GGA-PBEsol run on lithium metasilicate (Cmc21, no. 36), neutral O vacancy (2-fold site), simulation box of 36 atoms finished: calculated widest gap in the density of states around EF = 4.636 eV, calculated HOMO-LUMO energy gap ΔEHL = 4.636 eV
GGA-PBEsol run on cobalt zirconium silicide Co2ZrSi2 (I4/mmm, no. 139), Sb-for-Si substitution, 1 out of 10 finished: unit cell dimension a = 3.735 Å, lattice parameter c = 9.725 Å, average distance from the impurity site to the 5 nearest atoms = 2.420 Å, change in average atomic volume = 3.115 %
r²SCAN run on GeSi5(100) slab (Imm2, no. 44), 7.8 Å film with H-terminated surfaces finished: surface energy referenced to the bulk and molecular H2 = 0.173 J m⁻²
PBE+D3 run on GaIn2P2Sb (P3m1, no. 156), Pb-for-Ga substitution, 1 out of 4 (remark: doubtful: it includes the strain energy of another functional's geometry) finished: substitution energy E_sub = 1.00 eV
EAM (force field) run on Fe14CoPd (Pm-3m) finished: Hill-averaged shear modulus GH = 77.02 GPa, Hill-averaged Young's modulus = 201.6 GPa, maximum zone-centre vibrational frequency of the computational cell = 313.7 cm^-1, energy of mixing ΔE_mix (reference states: Fe7Co and Fe7Pd, both in space group Im-3m) = -2.869 meV atom⁻¹, Hill-averaged Poisson ratio = 0.309, longitudinal sound velocity vl (polycrystalline) = 5.785 km/s
PW91 run on ordered TiSi0.5Ge0.5(010) slab (C2/m, no. 12), 7.3 Å thin film finished: density of states within about 0.2 eV of the Fermi energy = 0.797 states/eV per atom
GGA-PBE run on ordered Mg0.25Hg0.5Zn0.25S (Pmm2, no. 25), As-for-S substitution (next to 4 Hg), with 25% arsenic (remark: doubtful) finished: net spin magnetic moment per cell = 0.428 μ_B, largest local magnetic moment (spin contribution) = 0.137 μ_B
GGA-PBE run on TiCoCuAl (P4mm), (110) surface, 4.0 Å film (remark: doubtful: it includes the strain energy of another functional's geometry) finished: surface energy σ = 1.57 J m⁻²
GGA-PBEsol run on Ti2Zn3Rh3 intermetallic (Fmmm, no. 69) finished: mean Zn–neighbor distance (12 nearest neighbors) = 2.725 Å
GGA-PBE run on nickel diselenide (Pa-3, no. 205), S-for-Se substitution, 1 out of 16 finished: density of states within about 0.4 eV of the Fermi energy = 0.605 states/eV per atom
PBE+U run on cadmium zinc sulfide CdZn2S3 (I-4m2, no. 119), (100) slab, 5.9 Å thin film finished: valence band maximum below the vacuum level = 5.97 eV
SevenNet-0 (machine-learned potential) run on gallium aluminum oxide GaAlO3 (R32, no. 155), neutral Al-on-Ga antisite, supercell size: 40 atoms, reference: pure elements finished: defect formation enthalpy ΔHf = -2.97 eV
PBE+D3(BJ) run on ordered W0.5Mo0.5STe (P-6m2, no. 187), neutral Mo-on-W antisite, supercell size: 24 atoms, reference: pure elements finished: defect formation enthalpy ΔHf = -0.23 eV
SevenNet-l3i5 (machine-learned potential) run on NiZnGaBi (P3m1) finished: lowest Γ-point phonon frequency excluding acoustic modes (imaginary reported as negative) = 86.60 cm^-1
GGA-PBE run on scandium aluminum indium nitride Sc4AlInN6 (C2/m, no. 12) finished: calculated lowest direct bandgap = 1.666 eV
LDA run on platinum germanide Pt3Ge (C2/m, no. 12), (010) slab, 11.7 Å thin film (remark: doubtful: it includes the strain energy of another functional's geometry) finished: surface energy σ = 2.20 J m⁻²
PET-OMAD-S (machine-learned potential) run on ordered CdS0.4Se0.4Te0.2 (Imm2, no. 44) finished: lowest Γ-point phonon frequency excluding acoustic modes (imaginary reported as negative) = 30.08 cm^-1
GGA-PBE run on platinum bismuth sulfide Pt3Bi2S2 (I213, no. 199), neutral Bi vacancy, supercell size: 28 atoms, reference: pure elements finished: defect formation enthalpy ΔHf = 1.27 eV
RPBE run on MnZnPd2 intermetallic (Pmmm, no. 47), (110) slab, 9.0 Å thin film (remark: doubtful: it includes the strain energy of another functional's geometry) finished: surface energy σ = 1.02 J m⁻²
r²SCAN run on lithium rhodium hydride Li4RhH4 (I4/m, no. 87), neutral H vacancy, simulation box of 36 atoms finished: density of states within about 0.4 eV of the Fermi energy = 0.127 states/eV per atom
r²SCAN run on SrTe, (001) film, about 13 Å thick, with Ba for the outermost Sr finished: conduction band minimum below the vacuum level = 2.23 eV
MACE-MPA-0 (machine-learned potential) run on vanadium hafnium tantalum carbide V2HfTa2C5 (Imm2, no. 44) finished: E_f = -0.63 eV atom⁻¹
optB88-vdW run on bcc barium, substitutional Cs dopant, 1 out of 32 finished: density of states within about 0.4 eV of the Fermi energy = 1.062 states/eV per atom
r²SCAN run on CsNC(010) slab (Amm2, no. 38), 8.6 Å thin film finished: calculated VBM–CBM gap = 5.01 eV
HSE06 run on GeBi2Te4 (R-3m, no. 166), freestanding sheet, 1 ML finished: calculated VBM–CBM gap = 1.39 eV; vs experiment: bulk GeBi2Te4 (R-3m): band gap = 0.23 eV
LDA run on Ta3CrTe4Se4, sheet (remark: not the ground state) finished: density of states within about 0.4 eV of the Fermi energy = 0.496 states/eV per atom, spin polarization P close to the Fermi level = 21.11 %, largest local magnetic moment (spin contribution) = 2.225 μ_B, alloy formation energy referenced to the corresponding Ta3CrSe8 and Ta3CrTe8 sheets = 14.16 meV atom⁻¹
GGA-PBE run on Cd2AsBr(11-20) slab (P3m1, no. 156), 4.5 Å thin film finished: average nearest-neighbour interatomic distance = 2.599 Å, separation of the film's two opposite outermost atomic planes = 3.306 Å, shortest interatomic distance = 2.546 Å
GGA-PBEsol run on zirconium nickel silicide ZrNiSi2 (Pmn21, no. 31), (100) slab, 7.7 Å thin film finished: density of states within about 0.2 eV of the Fermi energy = 0.338 states/eV per atom
SevenNet-0 (machine-learned potential) run on manganese nickel palladium germanide MnNi2Pd3Ge3 (Amm2, no. 38) finished: Debye temperature from elastic constants = 208.6 K
r²SCAN+D3(BJ) run on SnTiS3Se (P3m1, no. 156), neutral Se-on-S antisite (site 1 of 6), supercell size: 36 atoms, reference: pure elements finished: defect formation enthalpy ΔHf = 0.41 eV
r²SCAN run on Mg16ScAl12 intermetallic (I-43m, no. 217) finished: density of states within about 0.4 eV of the Fermi energy = 0.368 states/eV per atom
r²SCAN+D3(BJ) run on Sb2SeTe2 (R3m, no. 160), freestanding sheet, number of layers: 2 (remark: doubtful) finished: conduction band minimum below the vacuum level = 4.08 eV